First-principles data

Compound & Space group & Theory & Result \\
\hline
Sr$_3$Pt$_4$Sn$_4$ & No. 217 & r2SCAN & ΔH$_f$ -0.81 eV atom⁻¹ \\
YSc2Zn2 & Cmcm & r2SCAN & mean Bader charge on yttrium atoms 1.36 e; mean Bader charge on zinc atoms -1.60 e \\
Ca$_2$BiF & No. 14 & r2SCAN+rVV10 & stiffness coefficient c$_{46}$ -0.7 GPa \\
ScHfCoRu & No. 216 & r2SCAN & colour parameter L* 75; a* -3; CIELAB b* 3; chroma (C*$_{ab}$) 4 \\
BaPtSb$_2$ & No. 63 & r2SCAN+rVV10 & mean interband ε″ (800–2500 nm) 25 \\
Y$_2$H$_4$Se & No. 166 & HSE06 & theoretical E$_g$ 1.92 eV \\
Cs2CeHoSe4 & P-3m1 & r2SCAN+rVV10 & shortest Ho–Se distance 2.89 Å; shortest Ce–Se distance 2.97 Å; shortest Cs–Se distance 3.58 Å \\
Ba$_2$Au$_4$In$_3$Sn & No. 115 & r2SCAN & mean Bader charge on barium atoms 1.33 e; mean Bader charge on gold atoms -1.03 e; mean Bader charge on indium atoms 0.41 e; mean Bader charge on tin atoms 0.22 e \\
Sc$_2$Pd$_6$Al & No. 166 & r2SCAN & magnitude of C$_Q$(Pd) 151 MHz; highest-frequency Pd NQR line 45.1 MHz; aluminum electric field gradient (V$_{zz}$) -2.86 ×10²¹ V/m²; η$_Q$(Al) 0.00; magnitude of C$_Q$(Al) 10.1 MHz; highest-frequency Al NQR line 3.04 MHz \\
Cs$_2$LiScCl$_6$ & No. 166 & r2SCAN+rVV10 shifted to the HSE06 gap & zero-frequency electronic refractive index 1.74; ε$_{inf}$ 3.03; refractive index at 589 nm 1.77; long-wavelength birefringence 0.005; birefringence at a wavelength of 589 nm 0.006; V-number 39 \\
SrGa$_2$ & No. 191 & r2SCAN & strontium electric field gradient (V$_{zz}$) -0.75 ×10²¹ V/m²; η$_Q$(Sr) 0.00; magnitude of C$_Q$(Sr) 5.55 MHz; highest-frequency Sr NQR line 0.925 MHz; gallium electric field gradient (V$_{zz}$) 3.88 ×10²¹ V/m²; η$_Q$(Ga) 0.00 \\
Lu$_3$HgN & No. 221 & r2SCAN & number of 2p electrons per nitrogen atom in filled states 4.1; centre of gravity of the occupied N 2p states with respect to the Fermi energy -4.34 eV \\
AgAuZn$_6$ & No. 148 & r2SCAN & volume per atom 15.1 Å^3/atom \\
V$_2$Ni$_8$Rh & No. 12 & r2SCAN & logarithmic derivative of the magnetic moment with respect to volume 4.25; B 228 GPa \\
C$_{14}$H$_{12}$Cl$_6$Si$_2$ & No. 2 & r2SCAN+rVV10 & electron DOS mass m$_{de}$ 3.2 mₑ; effective conduction band density of states (300 K) 1.4e+20 cm^-3; gap to the next-higher conduction band 0.10 eV; valence-band hole effective mass 7.7 mₑ; hole DOS mass m$_{dh}$ 8.9 mₑ; effective valence band density of states (300 K) 6.7e+20 cm^-3 \\
CsBiUO$_6$ & No. 74 & r2SCAN & number of 6d electrons per uranium atom in filled states 1.7; U 6d-band center vs. VBM (occupied states) -3.13 eV; number of 5f electrons per uranium atom in filled states 2.4; U 5f-band center vs. VBM (occupied states) -1.91 eV; number of 2p electrons per oxygen atom in filled states 4.7; O 2p-band center vs. VBM (occupied states) -1.97 eV \\
ScPd$_6$Au$_5$ & No. 71 & r2SCAN & ratio of absorption cross-section to particle volume for a small sphere suspended in water at wavelengths of 400 to 700 nm 15 μm²/μm³; ratio of absorption cross-section to particle volume for a small sphere suspended in water at wavelengths of 700 to 1350 nm 5.3 μm²/μm³ \\
Ba$_2$Pt$_3$Si$_5$ & No. 72 & r2SCAN & unscreened free-carrier plasma energy ħω_p 3.14 eV; minimum principal-axis bare plasma energy ħω_p,min 2.65 eV; first (lowest) plasmon energy 14.42 eV; LSPR quality factor −ε′/ε″ (λ = 633 nm) 0.13; total solar absorptance of an opaque surface 43 %; VLT (10 nm film) 34 % \\
CaPt$_4$Ga$_2$ & No. 136 & r2SCAN & shear modulus μ 52.4 GPa; elastic modulus (E) 142 GPa; negative ratio of transverse to axial strain 0.36; volumetric mass density 13.2 g cm⁻³; B 163 GPa; universal anisotropy index A^U 0.87 \\
WCrAl$_2$ & No. 216 & r2SCAN & ΔH$_f$ -0.02 eV atom⁻¹ \\
BaNi$_9$P$_5$ & No. 194 & r2SCAN & ⟨V$_{Bader}$⟩(Ba) 23.3 Å3; ⟨V$_{Bader}$⟩(Ni) 11.0 Å3; ⟨V$_{Bader}$⟩(P) 14.8 Å3 \\
Ra$_2$YO$_3$Cl & No. 129 & r2SCAN shifted to the HSE06 gap & photon energy at which the direct absorption coefficient reaches 1 μm⁻¹ 5.38 eV; theoretical blueshift of the absorption onset from the bandgap 0.56 eV; photon energy at which the direct absorption coefficient reaches 10 μm⁻¹ 6.10 eV; 589 nm absorption coefficient due to k-conserving transitions 0.00 per μm; maximum theoretical PV efficiency for a 0.5-micrometer-thick absorber (direct absorption only) 0.0 % \\
VFeSi & Pnma & r2SCAN & mean Bader charge on vanadium atoms 0.98 e; mean Bader charge on iron atoms -0.17 e; mean Bader charge on silicon atoms -0.80 e \\
SrCPH$_6$I$_3$ & No. 6 & r2SCAN & phosphorus electric field gradient (V$_{zz}$) 0.49 ×10²¹ V/m²; η$_Q$(P) 0.05 \\